| Compound | Case | Theory | Remark | Energy of the transition state less that on the clean surface, both relative to the gas [eV] |
|---|---|---|---|---|
| H2O* → OH* + H* on Ir(111) with 2.5 Me-amd per nm² | 1.61 nm² cell, Me-amd: N,N'-dimethylacetamidinate | r2SCAN+rVV10//rev-vdW-DF2 | the same calculation in rev-vdW-DF2 missed its lab check on clean surfaces' barriers; it binds differently on the clean surface; the clean surface's cell may differ in width | -0.01 |
| reaction TaBr5* → TaBr4* + Br* on Al-terminated Al3Ta(110) precovered with 3.6 CH3CH(CH2)CH3 per nm² | 1.4 nm² cell | optB88-vdW//rev-vdW-DF2 | the same calculation in rev-vdW-DF2 missed its lab check on clean surfaces' barriers; the layer rearranges into a higher form than its reference, and a lower one may exist; it binds differently on the clean surface | 1.96 |
| reaction MoBr4* + H* → MoBr3* + HBr* on Si-terminated tetragonal MoSi2(112) precovered with 7.3 H per nm² | 1.24 nm² cell | r2SCAN+rVV10//rev-vdW-DF2 | the same calculation in rev-vdW-DF2 missed its lab check on clean surfaces' barriers; the layer rearranges into a higher form than its reference, and a lower one may exist; only an estimate, as no saddle converged; the clean surface's value is doubtful | 1.83 |
| the reaction Rh(acac)(cod)* → Rh(cod)* + acac* on Rh(111) precovered with 11.4 Al per nm² | 1.57 nm² cell, acac: acetylacetonate, cod: 1,5-cyclooctadiene | rev-vdW-DF2 | this method missed its lab check on clean surfaces' barriers; the layer has a lower arrangement that the search missed; the search may have missed a lower arrangement of the layer; it binds differently on the clean surface; the clean surface's value is doubtful | -1.75 |
| reaction Al(CH3)* → Al* + CH3* on Al-terminated Al3Ti(110) precovered with 10.7 C per nm² | 1.4 nm² cell | rev-vdW-DF2 | this method missed its lab check on clean surfaces' barriers; the layer has a lower arrangement that the search missed; the saddle has no imaginary mode on a rigid slab; the surface itself rearranges; may include a further rebuilding of the surface | -1.45 |
| dissociation of adsorbed Al(CH3)3 to adsorbed Al(CH3)2 and CH3 on the Mo(321) surface with N(CH3)2 preadsorbed at a coverage of 3.6 nm⁻² | 1.11 nm² cell | optB88-vdW//rev-vdW-DF2 | the same calculation in rev-vdW-DF2 missed its lab check on clean surfaces' barriers; the layer rearranges into a higher form than its reference, and a lower one may exist; the clean surface's value is doubtful | 1.85 |
| dissociation of adsorbed (CH3)2NNH2 to adsorbed N(CH3)2 and NH2 on the Ru(0001) surface with CH2CHCHCH2 preadsorbed at a coverage of 2.0 nm⁻² | 1.02 nm² cell | RPBE//rev-vdW-DF2 | - | 0.67 |
| SiH3N(CH3)2* → N(CH3)2* + SiH3* on silicon-terminated tetragonal WSi2(112) with 6.4 preadsorbed Br/nm² | 1.24 nm² cell | rev-vdW-DF2 | this method missed its lab check on clean surfaces' barriers; the layer has a lower arrangement that the search missed; the surface itself rearranges; it binds differently on the clean surface | 2.06 |
| the reaction Si3H8* → SiH3SiH2SiH2* + H* on Si-terminated CoSi2(111) precovered with 2.7 Me-amd per nm² | 1.49 nm² cell, Me-amd: N,N'-dimethylacetamidinate | rev-vdW-DF2 | this method missed its lab check on clean surfaces' barriers; the layer has a lower arrangement that the search missed; the clean surface's cell may differ in width; the clean surface's value is doubtful | 0.44 |
| the reaction Ni(iPr-amd)2* → Ni(CH3CH(CH3)NC(CH3)NC(CH3)CH3)(iPr-amd)* + H* on Al/Ni-terminated NiAl(110) precovered with 7.3 CH3 per nm² | 1.64 nm² cell, iPr-amd: N,N'-diisopropylacetamidinate | optB88-vdW//rev-vdW-DF2 | the same calculation in rev-vdW-DF2 missed its lab check on clean surfaces' barriers; it binds differently on the clean surface | 1.01 |
| reaction TiCl4* → TiCl3* + Cl* on Al-terminated γ-TiAl(110) precovered with 3.7 CH3CH(CH2)CH3 per nm² | 1.37 nm² cell | RPBE//rev-vdW-DF2 | the barrier may be too high, as the path starts above the reactants' lowest state; the surface itself rearranges; the layer rearranges into a higher form than its reference, and a lower one may exist; may include a further rebuilding of the surface | 2.66 |
| reaction Ru(EtCp)2* → Ru(cyclo[C(CHCH3)CHCHCHCH])(EtCp)* + H* on Al-terminated RuAl(100) precovered with 13.6 H per nm² | 1.61 nm² cell | rev-vdW-DF2 | this method missed its lab check on clean surfaces' barriers; it binds differently on the clean surface | -0.91 |